Calculated properties

1. Hg4Mg2S2Te3Se [Cm]: HSE06 (remark: doubtful: it includes the strain energy of another functional's geometry) energy of mixing from MgHg2STe2 and MgHg2SSe2 in the P3m1 structure -2.162 meV/atom
2. Hg2MgSTeSe [Cm]: LDA (remark: doubtful: it includes the strain energy of another functional's geometry) energy of mixing from MgHg2STe2 and MgHg2SSe2 in the P3m1 structure 1.956 meV/atom